Computed values

Task: estimate the PBEsol + Landauer transport result for substitutional S on the Ni site at the Σ7(321)[-111] symmetric tilt grain boundary in CsCl-type NiAl (1.09 solute atoms per nm²) (remark: the same calculation in r2SCAN missed its lab check on pure metals' clean boundaries; may not be converged).
Answer: change in specific resistance relative to the clean grain boundary 0.233 fΩ m², areal resistance 0.943 fΩ m², mean electron reflectivity 49.7 % and ballistic Landauer conductance per unit area 0.5271 ×10¹⁵ S/m²

Q: What does ωB97M-V//ωB97X-D3(BJ) give for gaseous SnCl(C2H4) (name: chloro(ethylene)tin) (remark: not checked against measurements)?
A: The adiabatic electron affinity EA_ad is 1.67 eV.

Task: estimate the PBEsol ΔSCF on r2SCAN+rVV10 geometries result for an I atom (bonded to Al of the surface) of reacted HI (split into I (on Al) and H (on O)) on clean α-Al2O3(0001) slab (coverage 0.73 per nm²) (remark: not checked against measurements; other products may be lower).
Answer: I 3d5/2 binding energy minus that of I bonded to H in gaseous HI -3.16 eV

Task: estimate the binary-encounter-Bethe (BEB) theory on Hartree-Fock orbitals with an ωB97M-V threshold result for gaseous FeCp(SiH3)(CO)2 (name: dicarbonyl(cyclopentadienyl)(silyl)iron) (remark: not checked against measurements; Hartree-Fock's electronic state may differ from DFT's).
Answer: total electron impact ionisation cross-section at 8 eV 0.00451 Å², total electron impact ionisation cross-section at 10 eV 0.405 Å², total electron impact ionisation cross-section at 12 eV 1.22 Å², total electron impact ionisation cross-section at 15 eV 2.84 Å², total electron impact ionisation cross-section at 20 eV 6.49 Å² and total electron impact ionisation cross-section at 30 eV 13.2 Å²

Q: What does optB88-vdW on rev-vdW-DF2 geometries give for an ordered monolayer of the thiol C12H10S (R-SH → RS* + ½ H2, R = biphenyl-4-yl) on clean gold (111) surface (4.58 molecules per nm², 2 per cell) (remark: this kind of calculation missed its lab check; without the metal adatoms that real thiolates bind; such changes were mostly too negative; noisy by about 0.05 eV; without the herringbone reconstruction)?
A: The work function change upon coating is -1.39 eV.

Task: estimate the LAK on r2SCAN geometries result for an O atom (bonded to 2 In and 2 Zn; 3.57 Å from the defect) at an O vacancy (charge 0; the missing O was bonded to 2 In and 1 Ga; nearest metals Ga at 1.5 Å, In at 1.8 Å, Zn at 3.2 Å, In at 3.3 Å and Zn at 3.4 Å) in amorphous In-Ga-Zn-O (In:Ga:Zn = 5:1:6) (remark: such values missed their lab check; a learned potential made the glass; includes a lasting rearrangement of the glass).
Answer: ¹⁷O quadrupole coupling C_Q (eQV_zz/h) 4.57 MHz

Q: What does ωB97X-D3(BJ) give for gaseous IrCp(SMe2)⁺ (doublet, cation of: (cyclopentadienyl)(dimethyl sulfide)iridium)?
A: The net atomic charge of iridium in the Hirshfeld scheme is 0.21 e, the charge on the Cp moiety from Hirshfeld population analysis is 0.36 e, the Hirshfeld charge on the dimethyl sulfide ligand is 0.43 e, the Hirshfeld spin density on Ir is 0.69, the Hirshfeld spin population ρs(Cp) is 0.24 and the Hirshfeld spin population on the dimethyl sulfide ligand is 0.08.

Task: estimate the r²SCAN result for a Ga atom (bonded to 4 O; 2.78 Å from the defect) at an O vacancy holding one H (charge -1; as H on metal; the missing O was bonded to 1 In, 1 Ga and 1 Zn; nearest metals In at 1.7 Å, Ga at 1.8 Å, Zn at 2.1 Å, Zn at 2.8 Å and Ga at 3.1 Å) in amorphous InGaZnO4 (cooled at 3 K/ps) (remark: not checked against measurements; a learned potential made the glass; metals trap two of the electrons, and in HSE06 such forms are almost never as stable as charge +1; without the cell's charged background, about 0.2 eV higher per unit of positive charge; with the core hole its sign may differ).
Answer: initial-state Ga 1s core-level binding energy shift relative to the Ga average in the defect-free film 0.23 eV and ΔEB(Ga 1s, initial state) with respect to the same site in the defect-free cell -0.04 eV